Calculated properties

Compound, System, Theory, Remark, Result
"layered hexagonal GaN co-doped with 12.5 cat% Be and 12.5 cat% Ge, held flat", "fully relaxed Ga36Be6Ge6N48 supercell, one special quasi-random structure", DFT-r2SCAN, the same calculation in HSE06 missed its lab check, calculated Eg (counting any defect levels) 1.31 eV
8-formula-unit SrTiO3 perovskite supercell with 4 Bi substituted for Sr and 4 Sc for Ti, "one SQS, stress-free, space group Cc", HSE06 on r2SCAN+rVV10 geometries, not checked against measurements, calculated Eg 4.28 eV
a bilayer of GaSe-type Ga2SSe (S-Ga-Ga-Se from the bottom) on ZrS2 in AbC BaaB stacking, "sites lettered from the bottom, anions in capitals, strained to a common lattice", HSE06 on r2SCAN+rVV10 geometries, not checked against measurements, calculated Eg 1.43 eV
"layered hexagonal AlN co-doped with 8.33 cat% Zn and 8.33 cat% Ge, held flat", "fully relaxed Al40Zn4Ge4N48 supercell, one special quasi-random structure", HSE06 on r2SCAN+rVV10 geometries, this method missed its lab check, calculated Eg (counting any defect levels) 3.70 eV
bilayer of GaSe-type GaInS2 (S-Ga-In-S from the bottom) on HfSe2 in AbC AbbA stacking, "stacking written from the bottom layer up, anion sites capitalized, lattice mismatch fully accommodated by strain", HSE06 on r2SCAN+rVV10 geometries, not checked against measurements, calculated Eg 1.20 eV
"Y/Mo co-substituted Pca2₁ ZrO2 (Y on 6.25% of cation sites, Mo on 3.12% of cation sites)", "fully relaxed, one Zr29Y2MoO64 SQS, uniform switching through the tetragonal P4_2/nmc structure", HSE06 on r2SCAN+rVV10 geometries, -, calculated Eg (at the transition state) 3.47 eV
Hf0.5Zr0.5O2 in the tetragonal P42/nmc structure with Gd replacing 12.5% of the cations and F replacing 6.25% of the anions, "fully relaxed Hf14Zr14Gd4O60F4 supercell, one special quasi-random structure", DFT-HSE06, "not checked against measurements; the tetragonal cell is distorted, and is tetragonal only on average; 4f levels left out", calculated Eg (counting any defect levels) 5.80 eV
Hf-doped BaZrO3 perovskite (4 Hf replacing Zr per 8 f.u.), "single SQS, zero stress, space group P2/m", DFT (LDA), not checked against measurements; its symmetry isn't settled, calculated Eg 3.42 eV
"Sc/Mo co-substituted Pca2₁ ZrO2 (Sc on 6.25% of cation sites, Mo on 3.12% of cation sites)", "fully relaxed, one Zr29Sc2MoO64 SQS, uniform switching through the tetragonal P4_2/nmc structure", HSE06 on r2SCAN+rVV10 geometries, -, calculated Eg (at the transition state) 3.55 eV
"lithium- and titanium-codoped wurtzite GaN, with 8.33% and 16.7% of cation sites occupied, respectively", "fully relaxed Ga36Ti8Li4N48 supercell, one special quasi-random structure", DFT-HSE06, this method missed its lab check, calculated Eg (counting any defect levels) 2.26 eV
WS2/α-In2Se3 heterostructure (monolayer on polar monolayer), "√7×√7 on 2×2 cells, rotated by 19°, the polar layer strained to fit, the polar layer's dipole away from WS2, which lies on its sixfold side", HSE06 on r2SCAN+rVV10 geometries, not checked against measurements, calculated Eg 0.54 eV
polar orthorhombic (Pca21) HfO2 with N on 3.12% of the anion sites and H on 3.12% of the anion sites, "stress-free, Hf32O60N2H2 cell", HSE06 on r2SCAN+rVV10 geometries, not checked against measurements, calculated Eg (counting any defect levels) 5.49 eV
zb-ZnS:Ca with Ca on 4.17% of cation sites, "fully relaxed Zn46Ca2S48 supercell, one special quasi-random structure", HSE06 on r2SCAN+rVV10 geometries, this method missed its lab check, calculated Eg (counting any defect levels) 3.43 eV
Ho-doped polar orthorhombic ZrO2 (Pca2₁) with Ho on 12.5% of cation sites and charge-compensating vacancies on 3.12% of O sites, "fully relaxed Zr28Ho4O62 supercell, one special quasi-random structure", DFT-HSE06, not checked against measurements; a more distorted form of the stress-free polar phase is lower; 4f levels left out, calculated Eg (counting any defect levels) 5.06 eV
antipolar Pbca phase of Hf0.75Zr0.25O2 with Sr substituted on 6.25% of the cation sites and 3.12% of the O sites vacant for charge compensation, "fully relaxed Hf23Zr7Sr2O62 supercell, one special quasi-random structure", DFT (LDA), not checked against measurements, calculated Eg (counting any defect levels) 3.87 eV
a bilayer of BiTeBr (Br-Bi-Te from the bottom) on BiTeBr (Te-Bi-Br from the bottom) in AbC AcB stacking, "sites lettered from the bottom, anions in capitals", HSE06 on r2SCAN+rVV10 geometries, not checked against measurements, calculated Eg 2.14 eV
Ba-doped SrTiO3 perovskite (4 Ba replacing Sr per 8 f.u.), "one quasi-random cell, (110) film clamped to the lattice of SrRuO3, space group Ama2", DFT (LDA), not checked against measurements; functionals give different space groups; for one orientation of the dopants, calculated Eg 1.87 eV
Pr-doped polar orthorhombic ZrO2 (Pca2₁) with Pr on 12.5% of cation sites and charge-compensating vacancies on 3.12% of O sites, "fully relaxed Zr28Pr4O62 supercell, one special quasi-random structure", HSE06 on r2SCAN+rVV10 geometries, not checked against measurements; the polar phase is strongly distorted; 4f levels left out, calculated Eg (counting any defect levels) 5.19 eV
"polar orthorhombic (Pca21) Hf0.5Zr0.5O2 with Al on 6.25% of the cation sites, Ti on 3.12% of the cation sites and compensating vacancies on 1.56% of the O sites", "stress-free, one quasi-random Zr15Hf14Al2TiO63 cell", DFT-PBEsol, not checked against measurements, calculated Eg (counting any defect levels) 3.30 eV
polar orthorhombic (Pca21) Hf0.5Zr0.5O2, "(011) film, in-plane biaxial strain -2%, a single quasi-random Hf16Zr16O64 configuration", HSE06 on r2SCAN+rVV10 geometries, not checked against measurements, calculated Eg 5.70 eV
antipolar Pbca phase of Hf0.5Zr0.5O2 with Lu substituted on 6.25% of the cation sites and 1.56% of the O sites vacant for charge compensation, "epitaxially strained to the (001) plane of the polar phase at 0% biaxial strain, in its own lowest-energy orientation, single Hf15Zr15Lu2O63 SQS", HSE06 on r2SCAN+rVV10 geometries, not checked against measurements, calculated Eg (counting any defect levels) 5.03 eV
Lu-doped polar orthorhombic ZrO2 (Pca2₁) with Lu on 6.25% of cation sites and charge-compensating vacancies on 1.56% of O sites, "(111) film, in-plane biaxial strain 0%, a single quasi-random Zr30Lu2O63 configuration, best (lowest) unconstrained path found for reversing P in 32 f.u.", HSE06 on r2SCAN+rVV10 geometries, -, calculated Eg (at the transition state) 5.33 eV
"(Ca, Sn)-codoped GaN in the rocksalt structure (8.33% and 8.33% of cation sites, respectively)", "fully relaxed Ga40Ca4Sn4N48 supercell, one special quasi-random structure", DFT (LDA), the same calculation in HSE06 missed its lab check, calculated Eg (counting any defect levels) 1.28 eV
antipolar Pbca-Hf0.25Zr0.75O2 with 6.25% of the host cations replaced by titanium, "fully relaxed Zr23Hf7Ti2O64 supercell, one special quasi-random structure", r2SCAN+rVV10, not checked against measurements, calculated Eg (counting any defect levels) 3.42 eV
antipolar Pbca phase of Hf0.25Zr0.75O2 with Y substituted on 6.25% of the cation sites and 1.56% of the O sites vacant for charge compensation, "fully relaxed Zr23Hf7Y2O63 supercell, one special quasi-random structure", r2SCAN+rVV10, not checked against measurements, calculated Eg (counting any defect levels) 3.93 eV
"Ba/Ta co-substituted Pca2₁ ZrO2 (Ba on 3.12% of cation sites, Ta on 6.25% of cation sites)", "fully relaxed Zr29Ta2BaO64 supercell, one special quasi-random structure", HSE06 on r2SCAN+rVV10 geometries, not checked against measurements, calculated Eg (counting any defect levels) 4.97 eV
"(Ca, Nb) co-doped monoclinic HfO2 (P21/c) with 3.12% Ca and 6.25% Nb on the cation sites", "fully relaxed Hf29Nb2CaO64 supercell, one special quasi-random structure", HSE06 on r2SCAN+rVV10 geometries, not checked against measurements, calculated Eg (counting any defect levels) 4.57 eV
"magnesium- and silicon-codoped wurtzite GaN, with 8.33% and 8.33% of cation sites occupied, respectively", "(0001) film, in-plane biaxial strain 0%, a single quasi-random Ga40Mg4Si4N48 configuration", HSE06 on r2SCAN+rVV10 geometries, this method missed its lab check, calculated Eg (counting any defect levels) 3.15 eV
zb-Zn0.67Mg0.33O supercell with Li substituted at 8.33% of the cation positions and 4.17% of the O positions emptied to compensate, "fully relaxed Zn28Mg16Li4O46 supercell, one special quasi-random structure", r2SCAN+rVV10, the same calculation in HSE06 missed its lab check, calculated Eg (counting any defect levels) 1.77 eV
a bilayer of WSiGeN4 (N-Si-N-W-N-Ge-N from the bottom) on WSi2N4 in AbBcBbA BcCaCcB stacking, "sites lettered from the bottom, anions in capitals, strained to a common lattice", r2SCAN+rVV10, not checked against measurements, calculated Eg 1.88 eV
Sr-doped polar orthorhombic Hf0.25Zr0.75O2 (Pca2₁) with Sr on 3.12% of cation sites and charge-compensating vacancies on 1.56% of O sites, "cell relaxed to zero stress, single Zr24Hf7SrO63 SQS, all units switched together through Pbcm, oxygen penetrating the cation planes", HSE06 on r2SCAN+rVV10 geometries, -, calculated Eg (at the transition state) 4.80 eV
wurtzite Al0.75Sc0.25N with Hf on 2.08% of the cation sites and C on 2.08% of the anion sites, "stress-free, one quasi-random Al35Sc12HfCN47 cell, uniform polarization reversal through the layered hexagonal structure", HSE06 on r2SCAN+rVV10 geometries, -, calculated Eg (at the transition state) 2.93 eV